Computed values

formula	case	method	result
wz-Al0.75Sc0.25N with a cation-site Ga concentration of 8.33%	(0001) film, equibiaxial strain -1%, one SQS realization, cell contents Al32Sc12Ga4N48	r2SCAN+rVV10	effective coordination number of N 3.8; mean interatomic distance from N to its bonded neighbors 1.926 angstrom
wz-Al0.75Sc0.25N with a cation-site La concentration of 16.7%	(0001) film, equibiaxial strain 0%, one SQS realization, cell contents Al28Sc12La8N48	r2SCAN+rVV10	effective coordination number of N 3.4; mean interatomic distance from N to its bonded neighbors 1.971 angstrom
wurtzite-structure AlN containing 37.5 at.% magnesium and 12.5 at.% tungsten relative to total cations	zero external stress, random alloy modelled by one Al24Mg18W6N48 SQS	r2SCAN+rVV10	effective coordination number of N 3.6; mean interatomic distance from N to its bonded neighbors 1.932 angstrom
AlN in the NaCl (B1) structure containing 4.17% calcium and 2.08% vanadium on the metal sites	zero external stress, random alloy modelled by one Al45Ca2VN48 SQS	r2SCAN+rVV10	effective coordination number of N 5.8; mean interatomic distance from N to its bonded neighbors 2.030 angstrom
wurtzite-structure AlN containing 16.7 at.% zinc and 16.7 at.% hafnium relative to total cations	zero external stress, random alloy modelled by one Al32Zn8Hf8N48 SQS	r2SCAN+rVV10	effective coordination number of N 3.8; mean interatomic distance from N to its bonded neighbors 1.935 angstrom
wurtzite-structure GaN containing 25 at.% magnesium and 25 at.% germanium relative to total cations	zero external stress, random alloy modelled by one Ga24Mg12Ge12N48 SQS	r2SCAN+rVV10	effective coordination number of N 3.8; mean interatomic distance from N to its bonded neighbors 1.940 angstrom
zinc blende AlN co-doped with 6.25% Zn and 2.08% Mo on the cation sites	zero external stress, random alloy modelled by one Al44Zn3MoN48 SQS	r2SCAN+rVV10	effective coordination number of N 3.9; mean interatomic distance from N to its bonded neighbors 1.895 angstrom
layered hexagonal (held flat) Al0.75Sc0.25N with Ga on 16.7% of the cation sites	clamped to the wurtzite phase's (0001) plane at 0% biaxial strain, one quasi-random Al28Sc12Ga8N48 cell	r2SCAN+rVV10	effective coordination number of N 3.4; mean interatomic distance from N to its bonded neighbors 1.881 angstrom
wurtzite-structure GaN containing 16.7 at.% magnesium and 16.7 at.% hafnium relative to total cations	(0001) film, equibiaxial strain -2%, one SQS realization, cell contents Ga32Mg8Hf8N48	r2SCAN+rVV10	effective coordination number of N 3.9; mean interatomic distance from N to its bonded neighbors 1.969 angstrom
Si-doped wurtzite Al0.75Sc0.25N with Si on 6.25% of cation sites and charge-compensating vacancies on 2.08% of cation sites	(0001) film, equibiaxial strain -1%, one SQS realization, cell contents Al32Sc12Si3N48	r2SCAN+rVV10	effective coordination number of N 3.6; mean interatomic distance from N to its bonded neighbors 1.904 angstrom
zinc blende GaN co-doped with 16.7% Be and 16.7% Sn on the cation sites	zero external stress, random alloy modelled by one Ga32Be8Sn8N48 SQS	r2SCAN+rVV10	effective coordination number of N 3.9; mean interatomic distance from N to its bonded neighbors 1.935 angstrom
wurtzite-structure AlN containing 25 at.% zinc and 8.33 at.% tungsten relative to total cations	zero external stress, random alloy modelled by one Al32Zn12W4N48 SQS	r2SCAN+rVV10	effective coordination number of N 3.7; mean interatomic distance from N to its bonded neighbors 1.909 angstrom
wurtzite Al0.75Sc0.25N with Y on 8.33% of the cation sites	(0001) film at +3% biaxial strain, one quasi-random Al32Sc12Y4N48 cell	r2SCAN+rVV10	effective coordination number of N 3.7; mean interatomic distance from N to its bonded neighbors 1.976 angstrom
wurtzite AlN with Zn on 12.5% of the cation sites and Si on 12.5% of the cation sites	stress-free, one quasi-random Al36Zn6Si6N48 cell	r2SCAN+rVV10	effective coordination number of N 3.8; mean interatomic distance from N to its bonded neighbors 1.872 angstrom
wurtzite Al0.75Sc0.25N with Be on 2.08% of the cation sites and O on 2.08% of the anion sites	zero external stress, random alloy modelled by one Al35Sc12BeN47O SQS	r2SCAN+rVV10	effective coordination number of N 3.8; mean interatomic distance from N to its bonded neighbors 1.923 angstrom; effective coordination number of O 2.7; mean interatomic distance from O to its bonded neighbors 1.853 angstrom
wz-Al0.75Sc0.25N with a cation-site Y concentration of 16.7%	(0001) film, equibiaxial strain +2%, one SQS realization, cell contents Al28Sc12Y8N48	r2SCAN+rVV10	effective coordination number of N 3.6; mean interatomic distance from N to its bonded neighbors 1.989 angstrom
wurtzite-structure AlN containing 16.7 at.% magnesium and 16.7 at.% titanium relative to total cations	(0001) film, equibiaxial strain -2%, one SQS realization, cell contents Al32Mg8Ti8N48	r2SCAN+rVV10	effective coordination number of N 3.8; mean interatomic distance from N to its bonded neighbors 1.900 angstrom